RbTaF6 (Fm-3m, #225) by PBEsol+D3(BJ)-ATM => average volume per atom 25.4 Å3/atom
AuCu6Ge (P-6m2, #187) by r2SCAN => enthalpy of formation -0.01 eV/atom
SrMgGa2 (R3m) by PBEsol => calculated energy band gap 0.00 eV
HgRh2NiC (P4/mmm, #123) by r2SCAN => crystallographic density Dx 12.23 g cm⁻³, nearest-neighbor distance averaged over all atoms 2.157 Å, lattice parameter a 4.087 Å, length of lattice vector c 3.879 Å, average Hg-site bond length (12 nearest neighbors) 2.842 Å
Ta4AlW5 (P4/mmm, #123), (001) biaxial strain, ε∥ = +1%, ε⊥ = 0 by r2SCAN => calculated energy band gap 0.00 eV
NbZr3C2N2 (Cmmm, #65), in the unit cell of HfZr3C2N2 by r2SCAN => ρ(300 K) 26.8 μΩ·cm
AuPbBi (F-43m) by r2SCAN => crystallographic density Dx 11.85 g cm⁻³, nearest-neighbor distance averaged over all atoms 3.033 Å, lattice parameter a 7.006 Å, average Pb-site bond length (4 nearest neighbors) 3.033 Å
YSH (P6_3/mmc, #194), (11-20) biaxial strain, ε = -2% by PBEsol => calculated energy band gap 1.67 eV